DFT results

| compound | case | method | remark | mean d(M–N_4c) at the surface [angstrom] | mean net Bader charge of surface N coordinated to 4 metal atoms [e] | mean bond distance from surface NH2 to its 2 neighbouring cations [angstrom] | average Bader charge of surface NH2 bonded to 2 cations [e] | mean d(M–O_2c) at the surface [angstrom] | mean net Bader charge of surface O coordinated to 2 metal atoms [e] |
|---|---|---|---|---|---|---|---|---|---|
| a free-standing (001) film of 6 cation layers cut from monoclinic (P21/c) HfO2 | with 2 × (O replaced by NH) on each face per 26 Å² cell | r2SCAN+rVV10 | not checked against measurements | 2.18 | -1.72 | 2.33 | -0.67 | 2.02 | -1.29 |